DFT results

[PET-MAD-S 1.6 (machine-learned potential)] TiVC2 (space group Pmmm) (remark: without LO-TO splitting): maximum zone-center phonon frequency (no LO-TO splitting) = 630 cm⁻¹